Crystal; Space group; System; Method; Result
SrCu2GeP; I4mm; on the lattice of SrPd2GeP; r2SCAN meta-GGA; "density of states N(E) averaged over approximately EF ± 0.2 eV 0.262 states/eV per atom; direction-averaged Drude plasma frequency 4.366 eV; intraband plasma frequency ωp (E ∥ ab) 4.498 eV; Drude plasma energy ħω_p along the c axis 4.088 eV; directionally averaged resistivity–mean free path product 19.04 10⁻¹⁶ Ω m²; product of resistivity and electron mean free path in the ab plane 18.54 10⁻¹⁶ Ω m²"
VTaCSe2; P3m1, trigonal; +1.5% biaxial strain in the (11-20) plane; OFR2; density of states N(E) averaged over approximately EF ± 0.2 eV 0.240 states/eV per atom
Sn2TaS3Te3; P3m1, trigonal; -; r2SCAN+rVV10; density of states N(E) averaged over approximately EF ± 0.2 eV 0.537 states/eV per atom
IrIn2; C2/m, monoclinic; -; r2SCAN+SOC; density of states N(E) averaged over approximately EF ± 0.2 eV 0.443 states/eV per atom
Hf3Te2; I4/mmm, tetragonal; +4.5% uniaxial strain along [100], other dimensions held; DFT-LDA; "density of states N(E) averaged over approximately EF ± 0.2 eV 0.524 states/eV per atom; energy difference ΔE with respect to the unstrained lattice 20.82 meV atom⁻¹; uniaxial tensile stress (negative in compression) 6.427 GPa"
ZrMoP; P-62m; -; DFT (PBEsol); density of states N(E) averaged over approximately EF ± 0.2 eV 0.426 states/eV per atom
KNa2Hg3SbP; R3m, rhombohedral; -; rev-vdW-DF2; density of states N(E) averaged over approximately EF ± 0.2 eV 0.410 states/eV per atom
Hf2VPt; P4/mmm; -; DFT (PBEsol); "density of states N(E) averaged over approximately EF ± 0.2 eV 0.983 states/eV per atom; mean Fermi speed 3.612 10⁵ m/s; direction-averaged Drude plasma frequency 5.013 eV; intraband plasma frequency ωp (E ∥ ab) 5.361 eV; Drude plasma energy ħω_p along the c axis 4.231 eV; directionally averaged resistivity–mean free path product 8.466 10⁻¹⁶ Ω m²"
AgYGaSn; Pmmm; on the lattice of MgYGaSn; r2SCAN+rVV10; "density of states N(E) averaged over approximately EF ± 0.2 eV 0.360 states/eV per atom; mean Fermi speed 7.967 10⁵ m/s"
CaZnIn; I4/mmm, tetragonal; -; DFT-LDA; density of states N(E) averaged over approximately EF ± 0.2 eV 0.464 states/eV per atom
Ti2GaN; R3m; -; r2SCAN meta-GGA; "density of states N(E) averaged over approximately EF ± 0.2 eV 0.446 states/eV per atom; mean Fermi speed 3.592 10⁵ m/s; direction-averaged Drude plasma frequency 3.773 eV; intraband plasma frequency ωp (E ∥ ab) 4.196 eV; Drude plasma energy ħω_p along the c axis 2.739 eV; directionally averaged resistivity–mean free path product 14.79 10⁻¹⁶ Ω m²"
HfFeGa5; P4/mmm, tetragonal; -; r2SCAN meta-GGA; density of states N(E) averaged over approximately EF ± 0.2 eV 0.344 states/eV per atom